Calculated properties

| compound | symmetry | method | Ni 3d PDOS per atom integrated over occupied states | occupied Ni 3d band center relative to the Fermi level [eV] | Ge 4s PDOS per atom integrated over occupied states | occupied Ge 4s band center relative to the Fermi level [eV] | Ge 4p PDOS per atom integrated over occupied states | occupied Ge 4p band center relative to the Fermi level [eV] |
|---|---|---|---|---|---|---|---|---|
| strontium calcium nickel germanide SrCaNi4Ge2 | P-6m2 | DFT-r2SCAN | 9.0 | -1.88 | 1.5 | -9.46 | 3.6 | -3.51 |